Computed values

lithium tantalum oxide (Li7TaO6) (#146) by r2SCAN → position of the strongest Raman peak 757 cm⁻¹, percentage of the total Raman spectral area in the strongest line 31, Raman efficiency dS/dΩ of the most intense line 45 ×10⁻⁹ per cm per sr, total Raman scattering efficiency 150 ×10⁻⁹ per cm per sr, isotropic average of the electronic dielectric tensor 3.24
potassium thorium fluoride (K5ThF9) (#36) by r2SCAN → position of the strongest Raman peak 462 cm⁻¹, percentage of the total Raman spectral area in the strongest line 33, Raman efficiency dS/dΩ of the most intense line 9.4 ×10⁻⁹ per cm per sr, total Raman scattering efficiency 28 ×10⁻⁹ per cm per sr, isotropic average of the electronic dielectric tensor 2.06
strontium magnesium antimonide (SrMg5Sb4) (#164) by r2SCAN+rVV10 and r2SCAN → position of the strongest Raman peak 123 cm⁻¹, percentage of the total Raman spectral area in the strongest line 46, Raman efficiency dS/dΩ of the most intense line 2000 ×10⁻⁹ per cm per sr, total Raman scattering efficiency 4300 ×10⁻⁹ per cm per sr, isotropic average of the electronic dielectric tensor 9.72
hafnium tin fluoride (HfSnF6) (#225) by r2SCAN → position of the strongest Raman peak 618 cm⁻¹, percentage of the total Raman spectral area in the strongest line 60, Raman efficiency dS/dΩ of the most intense line 38 ×10⁻⁹ per cm per sr, total Raman scattering efficiency 62 ×10⁻⁹ per cm per sr, isotropic average of the electronic dielectric tensor 2.26
Sm2SCl4 (#15) by r2SCAN → position of the strongest Raman peak 207 cm⁻¹, percentage of the total Raman spectral area in the strongest line 13, Raman efficiency dS/dΩ of the most intense line 67 ×10⁻⁹ per cm per sr, total Raman scattering efficiency 520 ×10⁻⁹ per cm per sr, isotropic average of the electronic dielectric tensor 4.24
trirutile MgSb2O6 by r2SCAN → position of the strongest Raman peak 530 cm⁻¹, percentage of the total Raman spectral area in the strongest line 46, Raman efficiency dS/dΩ of the most intense line 180 ×10⁻⁹ per cm per sr, total Raman scattering efficiency 400 ×10⁻⁹ per cm per sr, isotropic average of the electronic dielectric tensor 3.82
LaCoSeO6 (#149) by r2SCAN+U and r2SCAN → position of the strongest Raman peak 738 cm⁻¹, percentage of the total Raman spectral area in the strongest line 48, Raman efficiency dS/dΩ of the most intense line 530 ×10⁻⁹ per cm per sr, total Raman scattering efficiency 1100 ×10⁻⁹ per cm per sr, isotropic average of the electronic dielectric tensor 4.49
zinc tantalum oxide (Zn3Ta2O8) (#15) by r2SCAN → position of the strongest Raman peak 823 cm⁻¹, percentage of the total Raman spectral area in the strongest line 26, Raman efficiency dS/dΩ of the most intense line 150 ×10⁻⁹ per cm per sr, total Raman scattering efficiency 590 ×10⁻⁹ per cm per sr, isotropic average of the electronic dielectric tensor 4.15
Ag2MgSiS4 (I-42m) by r2SCAN → position of the strongest Raman peak 67 cm⁻¹, percentage of the total Raman spectral area in the strongest line 25, Raman efficiency dS/dΩ of the most intense line 500 ×10⁻⁹ per cm per sr, total Raman scattering efficiency 2000 ×10⁻⁹ per cm per sr, isotropic average of the electronic dielectric tensor 5.28
La3Si2O7Cl3 (#4) by r2SCAN → position of the strongest Raman peak 360 cm⁻¹, percentage of the total Raman spectral area in the strongest line 8, Raman efficiency dS/dΩ of the most intense line 18 ×10⁻⁹ per cm per sr, total Raman scattering efficiency 240 ×10⁻⁹ per cm per sr, isotropic average of the electronic dielectric tensor 3.59
GaPSe3S (P1) by r2SCAN+rVV10 and r2SCAN → position of the strongest Raman peak 179 cm⁻¹, percentage of the total Raman spectral area in the strongest line 27, Raman efficiency dS/dΩ of the most intense line 2400 ×10⁻⁹ per cm per sr, total Raman scattering efficiency 8900 ×10⁻⁹ per cm per sr, isotropic average of the electronic dielectric tensor 6.35
C3H8ON2 (#43) by r2SCAN+rVV10 and r2SCAN → position of the strongest Raman peak 3000 cm⁻¹, percentage of the total Raman spectral area in the strongest line 17, Raman efficiency dS/dΩ of the most intense line 96 ×10⁻⁹ per cm per sr, total Raman scattering efficiency 570 ×10⁻⁹ per cm per sr, isotropic average of the electronic dielectric tensor 2.35
SnGeO4 (#109) by r2SCAN → position of the strongest Raman peak 658 cm⁻¹, percentage of the total Raman spectral area in the strongest line 69, Raman efficiency dS/dΩ of the most intense line 69 ×10⁻⁹ per cm per sr, total Raman scattering efficiency 100 ×10⁻⁹ per cm per sr, isotropic average of the electronic dielectric tensor 4.13
Mg3CrN4 (Pmn21) by r2SCAN → position of the strongest Raman peak 875 cm⁻¹, percentage of the total Raman spectral area in the strongest line 36, Raman efficiency dS/dΩ of the most intense line 460 ×10⁻⁹ per cm per sr, total Raman scattering efficiency 1300 ×10⁻⁹ per cm per sr, isotropic average of the electronic dielectric tensor 5.43
magnesium zinc selenide (MgZn2Se3) (#9) by r2SCAN → position of the strongest Raman peak 82 cm⁻¹, percentage of the total Raman spectral area in the strongest line 18, Raman efficiency dS/dΩ of the most intense line 18 ×10⁻⁹ per cm per sr, total Raman scattering efficiency 96 ×10⁻⁹ per cm per sr, isotropic average of the electronic dielectric tensor 5.56
Pb9TiO11 (P4) by r2SCAN+rVV10 and r2SCAN → position of the strongest Raman peak 145 cm⁻¹, percentage of the total Raman spectral area in the strongest line 44, Raman efficiency dS/dΩ of the most intense line 1300 ×10⁻⁹ per cm per sr, total Raman scattering efficiency 2900 ×10⁻⁹ per cm per sr, isotropic average of the electronic dielectric tensor 6.16
K3Cu(CN)4 (#161) by r2SCAN → position of the strongest Raman peak 2143 cm⁻¹, percentage of the total Raman spectral area in the strongest line 21, Raman efficiency dS/dΩ of the most intense line 130 ×10⁻⁹ per cm per sr, total Raman scattering efficiency 600 ×10⁻⁹ per cm per sr, isotropic average of the electronic dielectric tensor 2.49
indium oxide (InO) (#139) by r2SCAN → position of the strongest Raman peak 241 cm⁻¹, percentage of the total Raman spectral area in the strongest line 93, Raman efficiency dS/dΩ of the most intense line 1700 ×10⁻⁹ per cm per sr, total Raman scattering efficiency 1800 ×10⁻⁹ per cm per sr, isotropic average of the electronic dielectric tensor 5.25
1T-ZrSe2 by r2SCAN+rVV10 and r2SCAN → position of the strongest Raman peak 195 cm⁻¹, percentage of the total Raman spectral area in the strongest line 87, Raman efficiency dS/dΩ of the most intense line 11000 ×10⁻⁹ per cm per sr, total Raman scattering efficiency 12000 ×10⁻⁹ per cm per sr, isotropic average of the electronic dielectric tensor 10.63
copper aluminum selenide (CuAl3Se5) (#1) by r2SCAN → position of the strongest Raman peak 176 cm⁻¹, percentage of the total Raman spectral area in the strongest line 25, Raman efficiency dS/dΩ of the most intense line 760 ×10⁻⁹ per cm per sr, total Raman scattering efficiency 3100 ×10⁻⁹ per cm per sr, isotropic average of the electronic dielectric tensor 6.11
D03 Ta3W (#225) by r2SCAN → position of the strongest Raman peak 156 cm⁻¹
cadmium zinc sulfide (CdZnS2) (#115) by r2SCAN → position of the strongest Raman peak 70 cm⁻¹, percentage of the total Raman spectral area in the strongest line 45, Raman efficiency dS/dΩ of the most intense line 150 ×10⁻⁹ per cm per sr, total Raman scattering efficiency 340 ×10⁻⁹ per cm per sr, isotropic average of the electronic dielectric tensor 5.50
Sc3Al3C2O5 (#194) by r2SCAN → position of the strongest Raman peak 762 cm⁻¹, percentage of the total Raman spectral area in the strongest line 58, Raman efficiency dS/dΩ of the most intense line 1200 ×10⁻⁹ per cm per sr, total Raman scattering efficiency 2100 ×10⁻⁹ per cm per sr, isotropic average of the electronic dielectric tensor 6.19
indium aluminum sulfide (InAlS3) (#36) by r2SCAN+rVV10 and r2SCAN → position of the strongest Raman peak 108 cm⁻¹, percentage of the total Raman spectral area in the strongest line 30, Raman efficiency dS/dΩ of the most intense line 850 ×10⁻⁹ per cm per sr, total Raman scattering efficiency 2800 ×10⁻⁹ per cm per sr, isotropic average of the electronic dielectric tensor 5.45